HSE06 ΔSCF on r2SCAN+rVV10 geometries run on chlorinated rutile TiO2(110), with 2.6 terminal Cl and 2.6 bridging Cl per nm², surface Ti atom (bonded to 4 O and Cl, and to F of the adsorbate; 2.6 Å below the adsorbate-free surface's top heavy atom) beside reacted F2 (split into 2 × F (on Ti)), coverage 0.87 per nm² (remark: its lab check passed, but had no case like this; the substrate's Ti line converged slowly; other products may be lower; less sure, as electrons probably drifted into a level that the hole pulls down; less sure for a transition metal in a compound) finished: E_B(Ti 2p3/2) − E_B(substrate Ti 2p3/2) = -0.05 eV
r2SCAN ΔSCF on r2SCAN+rVV10 geometries run on bare TiN(100), surface Ti atom (bonded to 5 N, and to C of the adsorbate; 0.2 Å above the adsorbate-free surface's top heavy atom) beside the adsorbed product of the step InMe3 → InMe2* + Me*, coverage 0.86 per nm² (remark: its lab check passed, but had no case like this; the product may have lower forms) finished: E_B(Ti 2p3/2) − E_B(substrate Ti 2p3/2) = 0.43 eV, Ti 2p3/2 CLS in the initial-state approximation, relative to the substrate peak = 0.36 eV, screening component of the substrate-referenced titanium 2p3/2 binding-energy shift = 0.07 eV
PBEsol ΔSCF on r2SCAN+rVV10 geometries run on clean C54-TiSi2(001), surface Ti atom (bonded to 8 Si, and to N of the adsorbate; 0.1 Å above the adsorbate-free surface's top heavy atom) beside reacted HfCp(NMe2)3 (split into C6H18HfN3 (on Si and Ti) and C5H5 (on Ti)), adsorbed at an areal density of 0.64/nm² (remark: its lab check passed, but had no case like this; the thin slab distorts; the surface is metastable, as it has a lower form; other products may be lower) finished: E_B(Ti 2p3/2) − E_B(substrate Ti 2p3/2) = 0.56 eV
r2SCAN ΔSCF on r2SCAN+rVV10 geometries run on O-covered W(110) (0.50 ML, threefold sites, 2×1), Ti atom (in C6H18N3Ti; bonded to 3 N, and to 2 O of the surface) of the adsorbed product of the step Ti(NMe2)4 → Ti(NMe2)3* + NMe2*, adsorbed at an areal density of 0.88/nm² (remark: not checked against measurements; the product may have lower forms; less sure for a transition metal in a compound) finished: core-level Ti 2p3/2 binding-energy shift (relative to Ti bonded to 4 N in gaseous Ti(NMe2)4, after adding the adsorbate-free surface's work function) = -0.16 eV, initial-state part of the Ti 2p3/2 shift (relative to Ti bonded to 4 N in gaseous Ti(NMe2)4, after adding the adsorbate-free surface's work function) = 2.46 eV, final-state (screening) part of the Ti 2p3/2 shift (relative to Ti bonded to 4 N in gaseous Ti(NMe2)4, after adding the adsorbate-free surface's work function) = -2.62 eV